crystal & system & method & remark & result \\
\hline
single-silanol-terminated (101) surface of α-cristobalite SiO2 with a hydroxyl density of 4.9 nm⁻² & etch step (*O)3SiH + HF(g) + H2O(g) → (*O)3SiF + H2(g) + H2O(g) (HF replacing H, with H2O as the proton's relay), 1.63 nm² cell & transition-state theory on r2SCAN+rVV10 & this method missed its lab check on barriers & log10(k/s⁻¹) for barrier crossing from the adsorbed state at 25 °C -9.2; log10(k/s⁻¹) for barrier crossing from the adsorbed state at 250 °C -0.4; log10(k/s⁻¹) for barrier crossing from the adsorbed state at 600 °C 4.2 \\
amorphous InGaZnO4 cooled from the melt at 270 K/ps & O atom (neighbours Ga at 1.84 Å (which has 4 O), In at 2.07 Å (5 O), In at 2.17 Å (5 O)), defect-free, quenched sample 1 & HSE06 ΔSCF on r2SCAN geometries & not checked against measurements; a learned potential made the glass & E_B(O 1s) − ⟨E_B(O 1s, defect-free film)⟩ -0.08 eV \\